DFT results

| formula | symmetry | system | method | remark | surface energy [J/m2] |
|---|---|---|---|---|---|
| Pd2Zn3Al2 | C2/m | (001) surface, 12.6 Å film | PET-OMat-S (machine-learned potential) | - | 1.4 |
| perovskite YGaO3(100) | Pnma | slab thickness = 8.3 Å | MACE-MPA-0+D3(BJ) (machine-learned potential) | - | 1.5 |
| Hf3Co2NiSi3(11-20) | P3m1 | slab thickness = 5.9 Å | BEEF-vdW | doubtful: it includes the strain energy of another functional's geometry | 1.8 |
| HfTiSi(010) | Pnma | slab thickness = 9.1 Å | optB88-vdW | doubtful: it includes the strain energy of another functional's geometry | 2.3 |
| SrMgZn(001) | P4/nmm | slab thickness = 8.0 Å | HSE06 | doubtful: it includes the strain energy of another functional's geometry | 0.4 |
| MgAgF4 | P21/c | (001) surface, 10.8 Å film | HSE06 | doubtful: it includes the strain energy of another functional's geometry | 0.5 |
| ScNb2Si2(100) | P4/mbm | slab thickness = 10.3 Å | HSE06 | doubtful: it includes the strain energy of another functional's geometry | 2.8 |
| MgCu2GeSe4 | I-42m | (100) surface, 5.7 Å film | r2SCAN+D3(BJ) | - | 0.6 |
| Zr2AgIn(110) | P4/mmm | slab thickness = 8.8 Å | PBEsol | - | 1.6 |
| Sr4AuGa(110) | P4/mmm | slab thickness = 8.2 Å | PET-OMat-S (machine-learned potential) | - | 0.4 |
| Sr2Ag(110) | C2/m | slab thickness = 12.0 Å | rev-vdW-DF2 | doubtful: it includes the strain energy of another functional's geometry | 0.6 |
| InAl2N3 | Cc | (010) surface, 4.9 Å film | PBEsol | - | 2.0 |
| GaAl3AsSb3(11-20) | P3m1 | slab thickness = 6.4 Å | MACE-MPA-0 (machine-learned potential) | - | 0.4 |
| potassium germanium fluoride (K2GeF6) | Fm-3m | (110) slab, slab thickness = 11.6 Å | LDA | doubtful: it includes the strain energy of another functional's geometry | 0.2 |
| CdHgS2(100) | Pna21 | slab thickness = 7.2 Å | PET-MAD-S 1.6 (machine-learned potential) | - | 0.3 |
| Cs3Au2Br(110) | P4/mmm | slab thickness = 11.9 Å | PET-OMat-S (machine-learned potential) | - | 0.1 |
| Cd2Zn2S3Te | R3m | (11-20) surface, 8.1 Å film | PBEsol | - | 0.2 |
| IrGaGe2 | Cmcm | (110) surface, 7.1 Å film | r2SCAN | - | 1.2 |
| Al6AsSb5(100) | C2 | slab thickness = 19.3 Å | LDA | doubtful: it includes the strain energy of another functional's geometry | 0.7 |
| Pd2In3(11-20) | P-3m1 | slab thickness = 4.5 Å | r2SCAN | - | 0.9 |
| Hf2Ta3Si4 | P21/c | (100) surface, 12.8 Å film | r2SCAN+SOC | doubtful: it includes the strain energy of another functional's geometry | 2.0 |
| Mg3Y4Bi(11-20) | R-3m | slab thickness = 5.3 Å | HSE06 | doubtful: it includes the strain energy of another functional's geometry | 0.9 |
| Rh2Sb(100) | Pnma | slab thickness = 8.5 Å | r2SCAN+D3(BJ)-ATM | - | 1.5 |
| Co3Pd3Ni(11-20) | R3m | slab thickness = 5.2 Å | r2SCAN | - | 1.8 |